Q: What does DFT (r2SCAN) give for TaI2ClF6 (Cc)?
A: The I EFG V_zz is 163.47 10²¹ V/m², the field-gradient asymmetry (V_xx − V_yy)/V_zz at the I nucleus is 0.18 and the highest ν_NQR(¹²⁷I) is 810.8 MHz.

Task: estimate the DFT (r2SCAN) result for TeIBr (P21/c).
Answer: I EFG V_zz 103.64 10²¹ V/m², field-gradient asymmetry (V_xx − V_yy)/V_zz at the I nucleus 0.13 and highest ν_NQR(¹²⁷I) 515.5 MHz

Q: What does r2SCAN+D4 give for NbIO2F4 (C2)?
A: The I EFG V_zz is -201.06 10²¹ V/m², the field-gradient asymmetry (V_xx − V_yy)/V_zz at the I nucleus is 0.18 and the highest ν_NQR(¹²⁷I) is 997.3 MHz.

Task: estimate the r2SCAN+rVV10 result for CsI2F3 (I4/mmm).
Answer: I EFG V_zz 209.70 10²¹ V/m², field-gradient asymmetry (V_xx − V_yy)/V_zz at the I nucleus 0.00 and highest ν_NQR(¹²⁷I) 1046.6 MHz